| formula | case | method | remark | reaction threshold energy from thermochemistry at 0 K [eV] |
|---|---|---|---|---|
| gas-phase dissociative electron attachment e⁻ + Rh(OMe)3 → Rh(OMe)2 + OCH3⁻ | - | r²SCAN-D4//ωB97X-D3(BJ) | not checked against measurements | 0.98 |
| gas-phase negative ion formation via e⁻ + ReH4 → ReH3 + H⁻ | - | ωB97M-V//ωB97X-D3(BJ) | not checked against measurements; a ground state's spin is unsure | 2.08 |
| e + ZrCl4(C2H4) → C2H4 + ZrCl4+ + 2e (dissociative ionization, gas phase) | - | ωB97M-V//ωB97X-D3(BJ) | not checked against measurements | 11.51 |
| electron-induced fragmentation of a free TaCl4(O2CH) molecule into TaCl4 + O2CH⁺ + 2e⁻ with the ion in a rearranged structure | - | PBE0-D3(BJ)//ωB97X-D3(BJ) | not checked against measurements | 11.71 |
| gas-phase ion-pair formation e⁻ + CH2=C=O → CH2C⁺ + O⁻ + e⁻ | parent molecule: ketene | CCSD(T)//ωB97X-D3(BJ) | not checked against measurements | 17.12 |
| gas-phase dissociative ionization e⁻ + MoO2Cl(NMe2) → MoOCl(NMe2)⁺ + O + 2 e⁻ | - | B2GP-PLYP-D3(BJ)//ωB97X-D3(BJ) | not checked against measurements; spin-contaminated | 14.31 |
| gas-phase ion-pair formation e⁻ + Zn(NEt2)2 → Zn(NEt2)⁻ + NEt2⁺ (rearranged) + e⁻ | - | ωB97M-V//ωB97X-D3(BJ) | not checked against measurements | 6.90 |
| the gas-phase dissociative ionization e⁻ + SiF(NHMe) → Si(NHMe)⁺ + F + 2 e⁻ | - | B2GP-PLYP-D3(BJ)//ωB97X-D3(BJ) | not checked against measurements | 12.84 |
| e + MoCl2(CO)2 → CO + MoCl2(CO)+ + 2e (dissociative ionization, gas phase) | - | B2GP-PLYP-D3(BJ)//ωB97X-D3(BJ) | not checked against measurements | 10.04 |
| fragmentation of gaseous Sb(NH2)2 into Sb(NH2) and NH2⁻ upon electron capture | - | CCSD(T)//ωB97X-D3(BJ) | not checked against measurements; a ground state's spin is unsure | 1.86 |
| WH4 + H⁺ + 2e⁻ channel in the electron ionization of gas-phase WH5 | - | CCSD(T)//ωB97X-D3(BJ) | not checked against measurements | 15.97 |
| gas-phase dissociative electron attachment e⁻ + Mo(NtBu)2Cl → Mo(NtBu)Cl⁻ + NtBu | - | B2GP-PLYP-D3(BJ)//ωB97X-D3(BJ) | not checked against measurements; spin-contaminated | 3.54 |
| the gas-phase dissociative ionization e⁻ + MnF → Mn⁺ + F + 2 e⁻ | - | ωB97M-V//ωB97X-D3(BJ) | not checked against measurements | 11.96 |
| the gas-phase dissociative electron attachment e⁻ + InMe2(CH2SiMe3) → InMe(CH2SiMe3) + CH3⁻ | - | ωB97M-V//ωB97X-D3(BJ) | not checked against measurements | 2.69 |
| gas-phase electron-impact dissociative ionization SnCl2(NH3) + e⁻ → NH3⁺ + SnCl2 + 2e⁻ | - | r²SCAN-D4//ωB97X-D3(BJ) | not checked against measurements | 10.87 |
| gas-phase dissociative electron attachment e⁻ + ZnEt(CF3) → Zn(CF3)⁻ + C2H5 | - | r²SCAN-D4//ωB97X-D3(BJ) | not checked against measurements | 1.03 |